Simulation summary

compound & space group & functional & result \\
\hline
orthorhombic Au$_3$In$_2$Ge & Cmc2$_1$, #36 & r2SCAN meta-GGA & magnitude of the Ge quadrupole coupling constant 22.6 MHz; highest zero-field quadrupole resonance frequency of the Ge nuclei 3.61 MHz \\
monoclinic BiAlTe$_3$ & P2$_1$/m, #11 & r²SCAN+rVV10 & magnitude of the Al quadrupole coupling constant 5.93 MHz; highest zero-field quadrupole resonance frequency of the Al nuclei 1.78 MHz \\
TlAlTiO4 & Imm2 & r2SCAN meta-GGA & magnitude of the Ti quadrupole coupling constant 9.99 MHz; highest zero-field quadrupole resonance frequency of the Ti nuclei 2.00 MHz \\
CaCuAuGa2 & I-4m2 & r2SCAN meta-GGA & magnitude of the Cu quadrupole coupling constant 2.03 MHz; highest zero-field quadrupole resonance frequency of the Cu nuclei 1.01 MHz; electric field gradient V$_{zz}$ at Ga -1.28 ×10²¹ V/m²; EFG asymmetry (Ga) 0.60; magnitude of the Ga quadrupole coupling constant 5.29 MHz; highest zero-field quadrupole resonance frequency of the Ga nuclei 2.80 MHz \\
ScNbIr2Bi2 & Pmn2_1 & r2SCAN meta-GGA & magnitude of the Nb quadrupole coupling constant 8.17 MHz; highest zero-field quadrupole resonance frequency of the Nb nuclei 1.29 MHz \\
cubic NiSbP & P2$_1$3, #198 & r2SCAN meta-GGA & magnitude of the Sb quadrupole coupling constant 129 MHz; highest zero-field quadrupole resonance frequency of the Sb nuclei 38.8 MHz; electric field gradient V$_{zz}$ at P 1.98 ×10²¹ V/m²; EFG asymmetry (P) 0.00 \\
tetragonal CsRbK$_2$OI$_2$ & I4mm, #107 & r²SCAN+rVV10 & magnitude of the Rb quadrupole coupling constant 25.6 MHz; highest zero-field quadrupole resonance frequency of the Rb nuclei 12.8 MHz; electric field gradient V$_{zz}$ at K -7.41 ×10²¹ V/m²; EFG asymmetry (K) 0.14; magnitude of the K quadrupole coupling constant 10.8 MHz; highest zero-field quadrupole resonance frequency of the K nuclei 5.42 MHz \\
orthorhombic CaCuF$_4$ & Pnc2, #30 & r²SCAN+U & magnitude of the Cu quadrupole coupling constant 132 MHz; highest zero-field quadrupole resonance frequency of the Cu nuclei 67.4 MHz \\
hexagonal ordered Cs$_{0.5}$Rb$_{0.5}$YS$_2$ & P$\bar{6}$m2, #187 & r²SCAN+rVV10 & magnitude of the Rb quadrupole coupling constant 23.3 MHz; highest zero-field quadrupole resonance frequency of the Rb nuclei 11.7 MHz; electric field gradient V$_{zz}$ at Y 2.24 ×10²¹ V/m²; EFG asymmetry (Y) 0.00 \\
monoclinic CaZrI$_6$ & C2/c, #15 & r²SCAN+rVV10 & magnitude of the Zr quadrupole coupling constant 3.89 MHz; highest zero-field quadrupole resonance frequency of the Zr nuclei 1.11 MHz \\
hexagonal Ti$_6$Bi$_2$As & P$\bar{6}$2m, #189 & r2SCAN meta-GGA & magnitude of the As quadrupole coupling constant 33.1 MHz; highest zero-field quadrupole resonance frequency of the As nuclei 16.6 MHz \\
cubic Rb$_3$BiS$_3$ & P2$_1$3, #198 & r²SCAN+rVV10 & magnitude of the S quadrupole coupling constant 23.2 MHz; highest zero-field quadrupole resonance frequency of the S nuclei 11.7 MHz \\
trigonal KInSnCl$_6$ & P312, #149 & r²SCAN+rVV10 & magnitude of the Cl quadrupole coupling constant 19.3 MHz; highest zero-field quadrupole resonance frequency of the Cl nuclei 10.7 MHz \\
orthorhombic RbLiNpSe$_3$ & Cmcm, #63 & r²SCAN+rVV10 & magnitude of the Li quadrupole coupling constant 0.044 MHz; highest zero-field quadrupole resonance frequency of the Li nuclei 0.025 MHz \\
triclinic Tl$_3$MnSb$_2$S$_6$ & P$\bar{1}$, #2 & r2SCAN meta-GGA & magnitude of the Sb quadrupole coupling constant 180 MHz; highest zero-field quadrupole resonance frequency of the Sb nuclei 54.0 MHz \\
monoclinic Rb$_2$KYF$_6$ & P2$_1$/c, #14 & r2SCAN meta-GGA & magnitude of the K quadrupole coupling constant 0.886 MHz; highest zero-field quadrupole resonance frequency of the K nuclei 0.466 MHz; electric field gradient V$_{zz}$ at Y 1.22 ×10²¹ V/m²; EFG asymmetry (Y) 0.41 \\
CuCoGaO4 & Imma & r²SCAN+U & magnitude of the Co quadrupole coupling constant 33.6 MHz; highest zero-field quadrupole resonance frequency of the Co nuclei 7.20 MHz; electric field gradient V$_{zz}$ at Ga -1.87 ×10²¹ V/m²; EFG asymmetry (Ga) 0.09; magnitude of the Ga quadrupole coupling constant 7.73 MHz; highest zero-field quadrupole resonance frequency of the Ga nuclei 3.87 MHz \\
SrHgO2 & R-3m & r2SCAN meta-GGA & magnitude of the O quadrupole coupling constant 8.30 MHz; highest zero-field quadrupole resonance frequency of the O nuclei 2.49 MHz \\
orthorhombic Mg$_{14}$AlCrO$_{16}$ & Pmmm, #47 & r²SCAN+U & magnitude of the Cr quadrupole coupling constant 28.4 MHz; highest zero-field quadrupole resonance frequency of the Cr nuclei 14.7 MHz \\
CaSc & P4/nmm & r2SCAN meta-GGA & magnitude of the Sc quadrupole coupling constant 9.41 MHz; highest zero-field quadrupole resonance frequency of the Sc nuclei 2.02 MHz \\
tetragonal SrMgAgSn$_2$ & I$\bar{4}$m2, #119 & r2SCAN meta-GGA & magnitude of the Mg quadrupole coupling constant 3.91 MHz; highest zero-field quadrupole resonance frequency of the Mg nuclei 1.17 MHz; electric field gradient V$_{zz}$ at Ag -2.84 ×10²¹ V/m²; EFG asymmetry (Ag) 0.00; electric field gradient V$_{zz}$ at Sn -10.7 ×10²¹ V/m²; EFG asymmetry (Sn) 0.80 \\
Ba3MgIn & Cmcm & r2SCAN meta-GGA & magnitude of the In quadrupole coupling constant 17.8 MHz; highest zero-field quadrupole resonance frequency of the In nuclei 2.91 MHz \\
orthorhombic VAuZn & Cmcm, #63 & r2SCAN meta-GGA & magnitude of the Zn quadrupole coupling constant 4.40 MHz; highest zero-field quadrupole resonance frequency of the Zn nuclei 1.28 MHz \\
orthorhombic Pt$_2$PdAl & Fmmm, #69 & r2SCAN meta-GGA & magnitude of the Al quadrupole coupling constant 4.63 MHz; highest zero-field quadrupole resonance frequency of the Al nuclei 1.35 MHz \\
orthorhombic KMnScS$_3$ & Cmcm, #63 & r2SCAN meta-GGA & magnitude of the Mn quadrupole coupling constant 25.5 MHz; highest zero-field quadrupole resonance frequency of the Mn nuclei 7.62 MHz; electric field gradient V$_{zz}$ at Sc 2.28 ×10²¹ V/m²; EFG asymmetry (Sc) 0.42; magnitude of the Sc quadrupole coupling constant 12.1 MHz; highest zero-field quadrupole resonance frequency of the Sc nuclei 2.55 MHz \\
tetragonal Ta$_2$RuPt & P4/mmm, #123 & r2SCAN meta-GGA & magnitude of the Ru quadrupole coupling constant 8.86 MHz; highest zero-field quadrupole resonance frequency of the Ru nuclei 2.66 MHz \\
orthorhombic CaMnTi$_2$N$_4$ & Cmcm, #63 & r2SCAN meta-GGA & magnitude of the Mn quadrupole coupling constant 12.7 MHz; highest zero-field quadrupole resonance frequency of the Mn nuclei 3.52 MHz; electric field gradient V$_{zz}$ at Ti 1.98 ×10²¹ V/m²; EFG asymmetry (Ti) 0.84; magnitude of the Ti quadrupole coupling constant 11.8 MHz; highest zero-field quadrupole resonance frequency of the Ti nuclei 2.34 MHz \\
Ca$_3$Al$_2$Si$_3$O$_{12}$ garnet & - & r2SCAN meta-GGA & magnitude of the Al quadrupole coupling constant 3.47 MHz; highest zero-field quadrupole resonance frequency of the Al nuclei 1.04 MHz; electric field gradient V$_{zz}$ at Si -1.37 ×10²¹ V/m²; EFG asymmetry (Si) 0.00; electric field gradient V$_{zz}$ at O 7.12 ×10²¹ V/m²; EFG asymmetry (O) 0.37 \\
BaCu2BiSb & P4/nmm & r²SCAN+rVV10 & magnitude of the Bi quadrupole coupling constant 667 MHz; highest zero-field quadrupole resonance frequency of the Bi nuclei 111 MHz; electric field gradient V$_{zz}$ at Sb 1.57 ×10²¹ V/m²; EFG asymmetry (Sb) 0.00; magnitude of the Sb quadrupole coupling constant 20.7 MHz; highest zero-field quadrupole resonance frequency of the Sb nuclei 6.20 MHz \\
NaBaAuSnS4 & I-4 & r²SCAN+rVV10 & magnitude of the Ba quadrupole coupling constant 15.3 MHz; highest zero-field quadrupole resonance frequency of the Ba nuclei 7.65 MHz; electric field gradient V$_{zz}$ at Sn 2.00 ×10²¹ V/m²; EFG asymmetry (Sn) 0.00; electric field gradient V$_{zz}$ at S 12.0 ×10²¹ V/m²; EFG asymmetry (S) 0.54 \\
orthorhombic BaLaMnSe$_4$ & Cmcm, #63 & r²SCAN+rVV10 & magnitude of the La quadrupole coupling constant 43.0 MHz; highest zero-field quadrupole resonance frequency of the La nuclei 9.17 MHz; electric field gradient V$_{zz}$ at Mn 1.95 ×10²¹ V/m²; EFG asymmetry (Mn) 0.10; magnitude of the Mn quadrupole coupling constant 15.5 MHz; highest zero-field quadrupole resonance frequency of the Mn nuclei 4.65 MHz \\
orthorhombic Hf$_2$ZrSnN & Cmcm, #63 & r2SCAN meta-GGA & magnitude of the N quadrupole coupling constant 0.433 MHz; highest zero-field quadrupole resonance frequency of the N nuclei 0.425 MHz \\